- CoFeB$_{2}$ (010) [Amm2], d$_{slab}$ = 5.7 Å: PBE E$_{surf}$ 3.16 J/m²
- HfPtGe2 [Pmn21], (100) surface, 7.6 Å film: PBE (remark: doubtful: it includes the strain energy of another functional's geometry) E$_{surf}$ 1.30 J/m²
- Ca$_{4}$AsSbO (100) [I4mm], d$_{slab}$ = 6.8 Å: SevenNet-0+D3(BJ) (machine-learned potential) E$_{surf}$ 0.89 J/m²
- layered hexagonal AlN (11$\bar{2}$0) [P6$_{3}$/mmc], d$_{slab}$ = 6.6 Å: PBEsol E$_{surf}$ 2.14 J/m²
- FeSi-type OsSi (001) [P2$_{1}$3], d$_{slab}$ = 4.7 Å: PW91 (remark: doubtful: it includes the strain energy of another functional's geometry) E$_{surf}$ 2.33 J/m²
- Au$_{2}$O$_{3}$ (010) [Fdd2], d$_{slab}$ = 12.8 Å: SevenNet-0+D3(BJ) (machine-learned potential) E$_{surf}$ 1.01 J/m²
- Al$_{2}$NiCo (100) [Pmma], d$_{slab}$ = 4.0 Å: MEAM (force field) E$_{surf}$ 1.49 J/m²
- Al$_{3}$GaP$_{2}$Sb$_{2}$ (11$\bar{2}$0) [R3m], d$_{slab}$ = 10.4 Å: PET-OMAD-S (machine-learned potential) E$_{surf}$ 0.58 J/m²
- Cu (110), d$_{slab}$ = 7.6 Å: CHGNet 0.3.0 (machine-learned potential) E$_{surf}$ 1.13 J/m²; vs lab value: Cu (Fm-3m): mean surface energy 1.725 J/m²
- Ni$_{2}$GeSi (010) [Pmn2$_{1}$], d$_{slab}$ = 10.5 Å: PBEsol E$_{surf}$ 1.95 J/m²
- fluorite-type CoSi$_{2}$ (111), d$_{slab}$ = 15.3 Å: WC (remark: doubtful: it includes the strain energy of another functional's geometry) E$_{surf}$ 1.65 J/m²
- HfZrO4 [P21/c], (001) surface, 8.1 Å film: PBEsol (remark: doubtful: it includes the strain energy of another functional's geometry) E$_{surf}$ 1.50 J/m²
- AuGa2 [Fm-3m], (111) surface, 10.5 Å film: PBEsol+D3 (remark: doubtful: it includes the strain energy of another functional's geometry) E$_{surf}$ 1.13 J/m²
- Cu$_{4}$Ni (001) [C2/m], d$_{slab}$ = 10.9 Å: PET-OMat-S (machine-learned potential) E$_{surf}$ 1.68 J/m²
- Co$_{2}$Fe$_{3}$ (010) [Fmmm], d$_{slab}$ = 5.9 Å: EAM (force field) E$_{surf}$ 1.69 J/m²
- body-centered tetragonal In (001), d$_{slab}$ = 8.6 Å: MACE-MPA-0 (machine-learned potential) (remark: doubtful) E$_{surf}$ 0.35 J/m²; vs lab value: In (I4/mmm): mean surface energy 0.674 J/m² (high temperature, near melting point)